DFT results

formula; space group; system; method; remark; result
baddeleyite (ZrO₂); -; C_O-V_O pair, charge -1, spin 1/2, on the O site with 4 Zr at a mean 2.21 Å and the O site with 3 Zr at a mean 2.09 Å, about C1 symmetry, nucleus: Zr with 6 O at 2.10 to 2.30 Å and 1 C at 2.19 Å, 6.19 Å from the atom with the most spin; DD-PBE0 on HSE06 geometries; "hardly checked against measurements for such a metal; the orbital term is left out, and may be large; the isotropic part lacks core polarization"; axial ⁹¹Zr hyperfine coupling b (A∥ = a + 2b) -1.39 MHz
amorphous gallium-zinc oxide (1:1 Ga:Zn); -; "Zn atom (bonded to 4 O; 2.28 Å from the defect) at interstitial H (charge +1; as a hydroxyl; nearest metals Ga at 2.3 Å, Zn at 2.3 Å, Ga at 2.4 Å, Ga at 2.6 Å and Zn at 2.8 Å)"; r²SCAN; "such values missed their lab check; a learned potential made the glass; the sign means little, as η is near 1"; "quadrupole coupling C_Q of ⁶⁷Zn 15.6 MHz; field-gradient asymmetry η 0.96"
HF on clean hexagonal La₂O₃(0001); -; coverage 0.83 per nm², reacted: split into F (on La) and H (on O), 1 F-H bond opened; HSE06-D3//r²SCAN+rVV10; not checked against measurements; reactive adsorption energy from the gas (negative if exothermic) -1.55 eV
gas-phase electron-impact dissociative ionization Ge(NCO)₄ + e⁻ → NCO⁺ + Ge(NCO)₃ + 2e⁻; -; -; B2GP-PLYP-D3(BJ)//ωB97X-D3(BJ); not checked against measurements; thermochemical threshold energy at 0 K 15.97 eV
gaseous OsO2F; -; name: fluorodioxoosmium; ωB97M-V//ωB97X-D3(BJ); "not checked against measurements; spin-contaminated"; vertical ionization energy 10.60 eV
B2 MgAg; -; monocrystalline with (001) top facet, current flow in the plane of that facet and normal to [100], zero surface specularity; r²SCAN + a Boltzmann size-effect model; "not checked against measurements; its bulk resistivity comes from a calculation that missed its lab check"; "square-wire resistivity at 295 K (5 nm wide) 17.7 μΩ cm; square-wire resistivity at 295 K (10 nm wide) 10.9 μΩ cm; square-wire resistivity at 295 K (20 nm wide) 7.44 μΩ cm"
N-incorporated SiO₂ on 4H-SiC(112̄0); -; "N atom (bonded to 3 Si at 1.74 to 1.76 Å; 0.9 Å into the 4H-SiC from the interface) in a stack"; r²SCAN ΔSCF on HSE06 geometries; "atoms' shifts narrowly missed their lab check; one small model of the interface"; core-level N 1s binding energy (from the valence band maximum of 4H-SiC, calibrated to one measured line) 396.41 eV
CH₃NCH(ads) → CH₃N(ads) + CH(ads) on ZrSi₂(021) (Si termination, axis order c < a < b); -; -; optB88-vdW//rev-vdW-DF2; the same calculation in rev-vdW-DF2 missed its lab check; activation barrier from the adsorbed reactant 0.91 eV
theta-Al2O3; C2/m; interstitial H next to interstitial H, charge 0, Cs symmetry, atom: one of the defect's two H, with 1 H and 2 Al as neighbours; r²SCAN; -; "on-site force constant (stiffest axis, with all other atoms held) 37.8 eV/Å²; on-site force constant (middle axis, with all other atoms held) 4.26 eV/Å²; on-site force constant (softest axis, with all other atoms held) 3.38 eV/Å²; harmonic zero-point energy with H less that with D 82 meV"
H-covered 2×2 InP(001) surface; -; "reaction Mg(C5H5)2(g) + H* → MgC5H5* + C5H6(g) (exchange with a surface group; the molecule's C atom bonds to the surface group's H atom, and the rest of the molecule stays on the surface) at a surface P atom, 1.39 nm² periodic cell with one H atom on every dimer"; transition-state theory on r²SCAN+rVV10; "not checked against measurements; the products lie above the transition state"; "log10 of the rate constant of crossing the barrier in s⁻¹ (from the adsorbed state, 400 °C) 7.8; log10 of the rate constant of crossing the barrier in s⁻¹ (from the adsorbed state, 550 °C) 8.7; log10 of the rate constant of crossing the barrier in s⁻¹ (from the adsorbed state, 700 °C) 9.3"
AlB2-type ZrB₂; P6/mmm; -; r²SCAN + Boltzmann transport with electron-phonon scattering; this method missed its lab check on Hall coefficients for a constant mean free path; "ordinary weak-field Hall coefficient at 295 K (negative if electron-like) (field along a) -23.5 ×10⁻¹⁰ m³/C; ordinary weak-field Hall coefficient at 295 K (negative if electron-like) (field along c) -13.5 ×10⁻¹⁰ m³/C; ordinary weak-field Hall coefficient at 295 K (negative if electron-like) (averaged over directions) -20.2 ×10⁻¹⁰ m³/C; phonon-limited Hall mobility at 295 K (from the means over directions) 400 cm²/(V s)"
non-crystalline GaF₃; -; reaction Ga* + F* + HCl(g) → GaCl* + HF(g) at a top Ga atom (originally bonded to 5 F), 1.39 nm² supercell; rev-vdW-DF2//r²SCAN+rVV10; "not checked against measurements; one site of one small amorphous model"; reaction energy of the ligand's uptake -0.38 eV